First-principles data

## initially bare TiN(100), after replacing 11.2 N per nm² by 2 O each, 0.71 nm² cell
r2SCAN+rVV10 results
remark: a rebuilt layer, which a real surface needn't reach; from a provisional projection
mean oxygen–titanium ICOHP for added oxygen that is 3-fold coordinated by titanium and sits over 0.6 Å below at least one of those atoms: -4.38 eV
mean O–Ti bond index ICOBI for added O located more than 0.6 Å below the topmost of its 3 bonded Ti: 0.63